Simulation summary

Calculations on the gas-phase reaction Si(OCH3)3(CH2CH2CH3) + Si(OH)(OSiH3)3 → Si(OH)(OCH3)2(CH2CH2CH3) + Si(OCH3)(OSiH3)3 (second reactant: a molecular model of a lone silanol; surface modeled: silica) with transition-state theory with Eckart tunneling on ωB97M-V//ωB97X-D3(BJ) (remark: not checked against measurements; one step's saddle wasn't found in DFT) yield a log10 of the per-collision reaction probability at 100 °C in the high-pressure limit of -18.2, a log10 of the per-collision reaction probability at 200 °C in the high-pressure limit of -16.4, a log10 of the per-collision reaction probability at 300 °C in the high-pressure limit of -15.2 and a log10 of the per-collision reaction probability at 400 °C in the high-pressure limit of -14.3. With r2SCAN ΔSCF on r2SCAN+rVV10 geometries, we obtain for a surface O atom (bonded to Si, and to Mg of the adsorbate; 0.3 Å below the adsorbate-free surface's top heavy atom) beside the adsorbed product of the step O-Mg(EtCp)* + O3 → O-Mg(EtCpO3)* (earlier: Mg(EtCp)2 binds at O-H and loses EtCp as EtCpH) on α-cristobalite SiO2 (101) with silanol number αOH = 4.9 nm⁻² (single silanols) (surface coverage 0.61 nm⁻²) (remark: its lab check passed, but had no case like this; the product may have lower forms) an O 1s core-level binding energy (CLBE, from the surface's pre-adsorption vacuum level, aligned to one measured peak) of 535.77 eV, a binding energy offset of the oxygen 1s photoemission peak from the substrate's own peak of -2.21 eV, an initial-state part of BE(O 1s) − BE(substrate O 1s) of -1.87 eV and a screening component of the substrate-referenced oxygen 1s binding-energy shift of -0.34 eV. Calculations on an osmium dopant on a titanium site (OsTi) in tetragonal strontium titanate (No. 140) (N↑ − N↓ equivalent to 2 μB at q = +2 and 3 μB at q = +1) with DFT-HSE06 (remark: the carrier changes its orbital on the way; depends on the cell's size; may include a distortion of the host itself; such barriers missed their lab check, and real ones can be far lower) yield a classical electron capture barrier at charge +2 from the configuration coordinate diagram of 0.37 eV, a Marcus activation energy for electron capture by the defect in charge state +2 of 0.38 eV and a Marcus-theory energy barrier to hole capture, initial charge +1 of 0.04 eV. With HSE06 on r2SCAN geometries, we obtain for a Ga atom (bonded to 4 O; 2.59 Å from the defect) at interstitial H (charge -1; as a hydroxyl; nearest metals Ga at 2.5 Å, Ga at 2.6 Å, In at 2.7 Å, In at 3.2 Å and Ga at 3.2 Å) in In-Ga-O in the amorphous phase (In:Ga at. ratio 1:2) (remark: such values missed their lab check; a learned potential made the glass; metals trap two of the electrons, and in HSE06 such forms are almost never as stable as charge +1) a ⁷¹Ga quadrupolar coupling constant C_Q of 17.9 MHz. With r2SCAN with a full core hole, we obtain for an O atom (of a hydroxyl; neighbours Ga at 1.87 Å (which has 4 O), In at 2.17 Å (6 O); H at 0.983 Å; 0.98 Å from the defect) at interstitial H (charge +1; as a hydroxyl; nearest metals Ga at 2.3 Å, In at 2.6 Å, In at 2.8 Å, Ga at 3.1 Å and In at 3.2 Å) in amorphous multicomponent oxide with In, Ga and Zn cations in a mole ratio of 2:1:1 (1 eV smearing, energy calibration from the experimental ZnO peak position) (remark: such values missed their lab check; a learned potential made the glass; includes a lasting rearrangement of the glass) an oxygen K-edge XAS onset (0.25 Mb cross-section threshold) of 533.95 eV, an O K-edge XAS intensity-weighted average energy (IWAE, 528–548 eV) of 539.41 eV and an O K-edge XAS peak position (only peak) of 537.1 eV. With DFT-r2SCAN, we obtain for the vacancy-sulfur pair (VIn–SP) in cubic indium phosphide (No. 216) (most stable configuration of each charge state) a relaxation volume in charge state -1 with the Fermi level at the valence band maximum of -15.6 Å³, a relaxation volume at charge -1, Fermi level at the bottom of the conduction band of -29.3 Å³, a (dE_f/dε_∥)_min over orientations, (001) biaxial strain, tension positive, q = -1, EF = E_VBM of 44 meV/%, a (dE_f/dε_∥)_max over orientations, (001) biaxial strain, tension positive, q = -1, EF = E_VBM of 69 meV/%, a minimum ∂E_form/∂ε over orientations, uniaxial tension along [110] with lateral relaxation, charge state -1, Fermi level at Ev of 14 meV/% and a maximum strain derivative of the defect formation energy over orientations, uniaxial tension along [110], charge state -1, Fermi level at the VBM of 55 meV/%. With r2SCAN+rVV10, we obtain for Ca and Sn co-doped wurtzite AlN (25% and 25% of cation sites, respectively) (0 GPa, Al24Ca12Sn12N48 quasirandom supercell, single configuration) (remark: this method missed its lab check) an εxx^∞ (x ⊥ c) of 5.33 and an optical dielectric constant along the c-axis of 5.54. With HSE06 on r2SCAN geometries, we obtain for an O atom (bonded to 3 In and 1 Zn; 3.66 Å from the defect) at interstitial H (charge +1; as a hydroxyl; nearest metals In at 2.6 Å, In at 2.6 Å, In at 2.6 Å, In at 2.8 Å and In at 3.4 Å) in In-Zn-O in the amorphous phase (In:Zn at. ratio 5:1) (remark: such values missed their lab check; a learned potential made the glass) an oxygen-17 quadrupolar coupling C_Q of 2.80 MHz. With r2SCAN+rVV10, we obtain for the band of the antisymmetric deformation of CH3 bonded to N (the higher in wavenumber of 2 such; 2 modes per cell) at the reacting site before the step NMe2* + H* → HNMe2 (earlier: HNMe2 dissociates at a bond to H) on clean Mo(110) surface (1.1 nm² supercell) (remark: such values missed their lab check in r2SCAN+rVV10) a ν̃_harm of the band's lowest-wavenumber component of 1464 cm⁻¹ and a position of the band's highest-lying mode in the harmonic approximation of 1476 cm⁻¹. Calculations on the band of the C-H stretch of CH bonded to two C and W (mixed with the C-H stretch of CH bonded to two C and two W; 2 modes per cell) at the reacting site after the step RuCp2 → Ru(C5H5)* + C5H5* on clean W(110) surface (1.1 nm² supercell) with rev-vdW-DF2 (remark: not checked against measurements; the product may have lower forms) yield an infrared intensity I⊥ (per cell, field perpendicular to the surface plane) of 1.3 km/mol. With r2SCAN molecular dynamics, we obtain for the recoil ejection of H from the surface of H-terminated Si(111) (one H per surface Si) after addition of 3.5 HF per nm² (outermost H atom with 1 H-Si bond to the surface, recoil along the outward surface normal, 1.15 nm² cell, 0 K) (remark: this method missed its lab check on differences between elements' cohesive energies) a recoil energy threshold of 4.39 eV and a threshold recoil energy divided by the unrelaxed removal energy of 1.14. With HSE06-D3(BJ)//r2SCAN+rVV10, we obtain for the reaction O-H* + HfCl4 → O-HfCl3* + HCl (first ligand exchange) on (-111) surface of monoclinic HfO2, hydroxylated with 2.3 terminal and 2.3 bridging OH plus 2.3 H2O per nm² (1.31 nm² surface cell) (remark: other bonds change too) a calculated gap between the highest occupied and lowest unoccupied levels of the reacted thin slab (surface states included, any gaseous product removed) of 5.70 eV, an E_HOMO − E_vac of the slab after the reaction step with any gaseous product removed of -8.14 eV and a lowest unoccupied energy level of the product slab with respect to vacuum, without any gaseous by-product of -2.44 eV. With DFT-HSE06, we obtain for a rhodium dopant on a tin site (RhSn) in rutile tin dioxide (No. 136) (charge +1, spin 1, about D2h symmetry, nucleus: Rh with 6 O at 1.94 to 1.96 Å, part of the defect and with the most spin) (remark: transition-metal guests' couplings missed their lab check; the orbital term is left out, and may be large) a Fermi contact hyperfine coupling of ¹⁰³Rh of 38.7 MHz and an anisotropic ¹⁰³Rh hyperfine constant b (A∥ = a + 2b) of -10.9 MHz. With RPBE, we obtain for Mn at the coincidence-site-lattice interface Ru(0001)/bcc Ta(110) (areal solute density 1/0.76 nm⁻², commensurate 6:5 surface cells, θ = 19.5°, ε(Ta) = 0.2%, -1.8%) (remark: the same calculation in r2SCAN missed its lab check; an idealized interface, with no sites tried inside the Ta; the conductor would break within itself first) a Rice-Wang change in cleavage work per impurity atom (negative when embrittling), impurity left on the Ru side of the cleaved interface of -0.23 eV. Calculations on Zn on Ga's site with added H near the interface of Al2O3 on cation-terminated In0.5Ga0.5As(001) (3.4 Å from interface 1 into the In0.5Ga0.5As, whose upper (001) face is cation-terminated and abuts Al2O3) with DFT-HSE06 (remark: one site in one model; shallow levels aren't counted) yield a stable charge state q for EF anywhere in the In0.5Ga0.5As band gap of 0.00 e. Calculations on a single Pt atom adsorbed on the H-passivated Ge(100)-2×1 surface with one H per dimer atom with r2SCAN+rVV10 (remark: this method missed its lab check on metal adatoms; a lower site may have been missed; the adatom is metastable, as it's lower once it enters or rearranges the surface; it has partly or wholly broken a bond of the surface) yield an adsorption energy relative to the free atom (negative = bound) of -4.651 eV. Calculations on the reaction Cu(acac)2(g) + N2H4(g) → Cu(s) + 4/3 Hacac(g) + 2/3 CH3CCH(g) + 2/3 CH2CO(g) + NHNH(g) + 2/3 H2O(g) (Hacac: acetylacetone (enol), acac: acetylacetonate) with RPBE//rev-vdW-DF2 (remark: this method missed its lab check, putting depositions too far uphill) yield a ΔE_rxn (electronic) of 1.93 eV, a Gibbs free energy of reaction at 200 °C and 1 bar partial pressure of each gas of -0.21 eV, a Gibbs free energy of reaction at 300 °C and 1 bar partial pressure of each gas of -0.59 eV and a Gibbs free energy of reaction at 400 °C and 1 bar partial pressure of each gas of -0.97 eV. With B2GP-PLYP-D3(BJ)//ωB97X-D3(BJ), we obtain for the gas-phase dissociative electron attachment e⁻ + PtHMe(cod) → PtH(cod) + CH3⁻ (cod: 1,5-cyclooctadiene) (remark: not checked against measurements) a reaction threshold energy from thermochemistry at 0 K of 3.15 eV. With harmonic transition-state theory on RPBE//rev-vdW-DF2, we obtain for CH3CH2OH* dissociation to CH2CH2OH* and H* on the Rh(111) surface with 1.9 preadsorbed EtCp ligands per nm² (1.57 nm² surface supercell) (remark: the reactant is unbound in this method, so this means little) a log10 of the forward rate constant in s⁻¹ at 200 °C of 4.4, a log10 of the forward rate constant in s⁻¹ at 300 °C of 5.6 and a log10 of the forward rate constant in s⁻¹ at 400 °C of 6.5. With rev-vdW-DF2//r2SCAN+rVV10, we obtain for the reaction 1/2 F2(g) → F(surface) on F/Ru(10-10) with 8.7 F atoms nm⁻² adsorbed on the originally clean surface (surface unit cell of 0.92 nm²) (remark: r2SCAN+rVV10 missed its lab check; its electronic state is in doubt; r2SCAN+rVV10's magnetism here may be an artefact) a mean ΔE_rxn from zero up to this coverage of -3.14 eV and a coverage-averaged reaction energy, 6.5 nm⁻² → this coverage of -2.85 eV. Calculations on silver at an interstitial site (Ag_i) in ZrSiO4 (zirconium silicate) (No. 141) with DFT-HSE06 (remark: a lower state may be missing; the carriers may be the host's own; a charge may not be stable; a further charge may be stable; this method missed its lab check) yield a highest stable charge q of 3 e. With DD-r2SCAN, we obtain for interstitial C in monoclinic ZrO2 (P21/c) (net spin 0 μB at charge +2 and 1 μB at charge +1) (remark: one charge is never the lowest (negative U); such barriers missed their lab check, and real ones can be far lower) a Marcus activation energy for electron capture by the defect in charge state +2 of 0.04 eV. With DFT-r2SCAN, we obtain for an In atom (bonded to 6 O; 3.97 Å from the defect) at an O vacancy with one H 4.2 Å away (charge -1; as H on metal; the missing O was bonded to 2 In and 2 Ga; the metals nearest to the vacant site are In at 1.6 Å, Zn at 1.8 Å, Ga at 1.9 Å, Ga at 3.1 Å and Ga at 3.6 Å) in amorphous multicomponent oxide with In, Ga and Zn cations in a mole ratio of 2:3:1 (remark: such values missed their lab check, which had only other elements; a learned potential made the glass; it may ionize in a larger cell; metals trap two of the electrons, and in HSE06 such forms are almost never as stable as charge +1) a ¹¹⁵In NQCC (C_Q) of -216 MHz and a η (EFG) of 0.74. Calculations on Sc on Hf's site near the interface of monoclinic HfO2(001) on amorphous SiO2 (1.1 Å into the monoclinic HfO2 from interface 2, at a site bonded to 7 O) with DFT-r2SCAN (remark: one site in one model; a metastable level in HSE06; involves a charge at which the stack's own anions bond to each other; the same calculation in HSE06 missed its lab check) yield a +1/0 transition energy with respect to the valence-band top of monoclinic HfO2 of 0.25 eV. With r2SCAN ΔSCF on r2SCAN+rVV10 geometries, we obtain for a surface Ti atom (bonded to 6 O; 1.5 Å below the adsorbate-free surface's top heavy atom) beside reacted NF3 (split into NO (with O from the slab, with no bond to the surface) and 3 × F (on Ti)) on hydroxylated anatase TiO2(001) surface (4.7 terminal OH/nm²) (surface coverage 0.78 nm⁻²) (remark: its lab check passed, but had no case like this; the real surface's full reconstruction is left out; its calibration, in a metal, may not carry over; other products may be lower; less sure for a transition metal in a compound) a Ti 2p3/2 core-level binding energy (CLBE, from the surface's pre-adsorption vacuum level, aligned to one measured peak) of 463.45 eV. With HSE06 on r2SCAN geometries, we obtain for a Ga atom (bonded to 4 O; 3.77 Å from the defect) at an O vacancy holding one H (charge -1; as H on metal; the missing O was bonded to 3 Ga; nearest metals Ga at 1.4 Å, Ga at 1.7 Å, Ga at 2.1 Å, Ga at 3.1 Å and Ga at 3.5 Å) in Ga2O3 with an amorphous structure (remark: such values missed their lab check; a learned potential made the glass; metals trap two of the electrons) a ⁷¹Ga quadrupolar coupling constant C_Q of -20.6 MHz. With r2SCAN+rVV10, we obtain for the band of the umbrella of CH3 bonded to C (one mode per cell) at the reacting site after the step N-H* + Ru(EtCp)(dmpd) → N-Ru(EtCp)* + Hdmpd (dmpd = 2,4-dimethylpentadienyl) on β-Si3N4(0001) (NH2: 6.0 nm⁻², NH: 6.0 nm⁻²) (1.5 nm² supercell) (remark: such values missed their lab check in r2SCAN+rVV10; the product may have lower forms) a wave number (harmonic) of 1387 cm⁻¹. Calculations on the band of the antisymmetric Zn-F stretch of F bonded to three Zn (mixed with the skeletal bend at Zn bonded to four F and O; skeletal bend at Zn bonded to two F and two O; 10 modes per cell) on fluorinated wurtzite ZnO(10-10), with 11.9 F per nm² (1.3 nm² supercell) with r2SCAN+rVV10 (remark: such values missed their lab check in r2SCAN+rVV10; less sure, as it couples to atoms that were held) yield a ν̃_harm of the band's lowest-wavenumber component of 318 cm⁻¹, a position of the band's highest-lying mode in the harmonic approximation of 418 cm⁻¹, a ν̃_harm (E ⊥ surface) of 321 cm⁻¹ and an ω_harm (E ∥ surface) of 374 cm⁻¹. With DFT-r2SCAN, we obtain for C on Si's site near the interface of nitrided SiO2 on the polar faces of 4H-SiC (0.7 Å into the 4H-SiC from interface 1, the Si face, (0001), of 4H-SiC against nitrided SiO2, at a site bonded to 3 C + 1 N) (remark: one site in one model; the same calculation in HSE06 missed its lab check) a disproportionation energy U_eff for 2 D^q → D^(q+1) + D^(q−1), q = 0 of 2.36 eV and a disproportionation energy U_eff for 2 D^q → D^(q+1) + D^(q−1), q = -1 of 0.30 eV. With r2SCAN-D4/SMD//B3LYP-D4, we obtain for the Si(OH)3-CF3 cluster (modelling a low-k film, as deposited or after a plasma) undergoing Si-C bond cleavage by HF2⁻ in water (microsolvated by 3 extra waters, 1 mol/L etchant, associative route) (remark: this method missed its lab check) a G_rel of the reactant complex (RC) at 25 °C, with the infinitely separated reactants set to zero of -6.1 kJ mol⁻¹, a G(TS1) − G(separated reactants) for Si–F bond formation with H transfer at 25 °C of 8.7 kJ mol⁻¹, a Gibbs energy of the addition intermediate at 25 °C measured from the isolated reactants of -17.9 kJ mol⁻¹, a ΔG‡(TS2) with respect to the separated reactants for Si–C scission with H transfer at 25 °C of 49.2 kJ mol⁻¹ and a ΔG(separated reactants → product complex) at 25 °C of -120.1 kJ mol⁻¹. With DFT-HSE06, we obtain for the nitrogen-germanium pair (N_i–Ge_Ga) in alpha-gallium nitride (charge +1, spin 1/2, about C1 symmetry, nucleus: N with 1 N at 1.33 Å, 1 Ge at 1.80 Å and 1 Ga at 1.91 Å, part of the defect, 1.33 Å from the atom with the most spin) a ¹⁴N isotropic hyperfine coupling constant of 8.70 MHz, a ¹⁴N dipolar HFCC A_dip (A∥ = A_iso + 2A_dip) of 15.5 MHz, a ¹⁴N nuclear quadrupole coupling constant of -4.48 MHz, a quadrupole asymmetry parameter of 0.38, an atomic spin population (Voronoi partitioning) of 0.282 electrons and a s contribution to the site's PAW-sphere spin magnetisation of 0.006 electrons. With PBEsol ΔSCF on r2SCAN+rVV10 geometries, we obtain for a surface O atom (bonded to 2 Ta, and to Al of the adsorbate; 1.9 Å below the adsorbate-free surface's top heavy atom) beside the adsorbed product of the step O-H* + AlMe2Cl → O-AlMeCl* + CH4 on amorphous Ta2O5 with 4.7 OH per nm² (coverage 0.79 per nm²) (remark: its lab check passed, but had no case like this; one small patch, and a learned potential made the glass; the surface is metastable, as it has a lower form; the product may have lower forms) an O 1s core-level binding energy (CLBE, from the surface's pre-adsorption vacuum level, aligned to one measured peak) of 535.33 eV and a binding energy offset of the oxygen 1s photoemission peak from the substrate's own peak of -0.01 eV.